DFT results

Q: What does PBEsol give for AlCsH2 (Cmcm)?
A: The lowest ω_opt(Γ) (< 0 if imaginary) is 52.95 cm^-1.

Task: estimate the SevenNet-0 (machine-learned potential) result for Cu5Sb (C2/m).
Answer: lowest ω_opt(Γ) (< 0 if imaginary) 85.13 cm^-1

Q: What does MACE-MPA-0 (machine-learned potential) give for Co2Pt2NiAl (C2/m)?
A: The lowest ω_opt(Γ) (< 0 if imaginary) is 82.47 cm^-1.

Task: estimate the MACE-MPA-0 (machine-learned potential) result for AsPdRh (P-62m).
Answer: lowest ω_opt(Γ) (< 0 if imaginary) 55.10 cm^-1

Task: estimate the PBEsol result for Mn2Rh3Ge (P-3m1).
Answer: lowest ω_opt(Γ) (< 0 if imaginary) 147.0 cm^-1

Task: estimate the PET-OMat-S (machine-learned potential) result for Al2Co2Ni3 (C2/m).
Answer: lowest ω_opt(Γ) (< 0 if imaginary) 132.3 cm^-1

Task: estimate the rVV10 result for Br6Mn2Pb (C2/m).
Answer: lowest ω_opt(Γ) (< 0 if imaginary) 24.66 cm^-1

Q: What does MACE-MPA-0 (machine-learned potential) give for Pt2PdSi4 (R-3m)?
A: The lowest ω_opt(Γ) (< 0 if imaginary) is 56.05 cm^-1.

Q: What does PET-OMat-S (machine-learned potential) give for GaRhV2 (I4/mmm)?
A: The lowest ω_opt(Γ) (< 0 if imaginary) is 141.5 cm^-1.

Q: What does PET-OMat-S (machine-learned potential) give for CoNi2Pt (I4/mmm)?
A: The lowest ω_opt(Γ) (< 0 if imaginary) is 149.6 cm^-1.

Q: What does PET-OMat-S+D3(BJ) (machine-learned potential) give for Mg2STe4Zn3 (R3m)?
A: The lowest ω_opt(Γ) (< 0 if imaginary) is 24.60 cm^-1.

Q: What does PET-MAD-S 1.6 (machine-learned potential) give for GeMg2PtSr (I4mm)?
A: The lowest ω_opt(Γ) (< 0 if imaginary) is 89.79 cm^-1.

Q: What does PBEsol give for Ru2V5 (C2/m)?
A: The lowest ω_opt(Γ) (< 0 if imaginary) is 149.6 cm^-1.

Q: What does PET-OMat-S (machine-learned potential) give for GeKTe3 (P-1)?
A: The lowest ω_opt(Γ) (< 0 if imaginary) is 25.18 cm^-1.

Q: What does PBEsol give for Ge6Hf2Ta (C222)?
A: The lowest ω_opt(Γ) (< 0 if imaginary) is 77.06 cm^-1.

Q: What does PBEsol give for O4TiW (P21)?
A: The lowest ω_opt(Γ) (< 0 if imaginary) is 144.9 cm^-1.

Task: estimate the PBEsol result for Ga2IrLaPd (P4/nmm).
Answer: lowest ω_opt(Γ) (< 0 if imaginary) 45.69 cm^-1

Task: estimate the EAM (force field) result for Ag6Pd2Pt (C2/m).
Answer: lowest ω_opt(Γ) (< 0 if imaginary) 62.55 cm^-1

Task: estimate the PET-OMat-S+D3(BJ) (machine-learned potential) result for AlFeRuTa (F-43m).
Answer: lowest ω_opt(Γ) (< 0 if imaginary) 196.5 cm^-1

Task: estimate the PBEsol result for GeHfTi (I4/mmm).
Answer: lowest ω_opt(Γ) (< 0 if imaginary) 94.48 cm^-1

Q: What does PBEsol give for Au2BiIn2 (Cmc21)?
A: The lowest ω_opt(Γ) (< 0 if imaginary) is 27.88 cm^-1.

Q: What does MACE-MPA-0+D3(BJ) (machine-learned potential) give for Mo5Se9Te (Cm)?
A: The lowest ω_opt(Γ) (< 0 if imaginary) is 49.18 cm^-1.

Task: estimate the PBEsol result for GeMoRu (P-6m2).
Answer: lowest ω_opt(Γ) (< 0 if imaginary) 99.45 cm^-1

Q: What does SevenNet-0 (machine-learned potential) give for CaCo4In6 (I-42m)?
A: The lowest ω_opt(Γ) (< 0 if imaginary) is 29.01 cm^-1.